Task: estimate the DFT-r2SCAN result for non-crystalline Ti-Hf-Nb-Si-O (cation ratio Ti:Hf:Nb:Si = 64:14:13:9) (remark: a learned potential made the glass).
Answer: εs 22.931

Q: What does DFT-r2SCAN give for non-crystalline Ta-Al-Zr-O (cation ratio Ta:Al:Zr = 50:31:19) (remark: a learned potential made the glass)?
A: The εs is 18.346.

Q: What does DFT-r2SCAN give for amorphous Al39Sn36In25 oxide (remark: a learned potential made the glass)?
A: The εs is 12.465.

Task: estimate the DFT-r2SCAN result for non-crystalline Ta-Al-Hf-O (cation ratio Ta:Al:Hf = 55:30:15) (remark: a learned potential made the glass).
Answer: εs 15.887